## clean α-Al₂O₃(0001), surface Al atom (bonded to 3 O, and to C of the adsorbate; 0.5 Å above the adsorbate-free surface's top heavy atom; one of 2 alike) beside reacted InMe3 (split into CH3In (on O) and 2 × CH3 (on Al)), adsorption density 0.73 nm⁻²
r2SCAN+rVV10 results
remark: other products may be lower
shortest bond length Al-O: 1.73 Å
longest bond length Al-O: 1.84 Å
bond length Al-C (to the adsorbate): 1.98 Å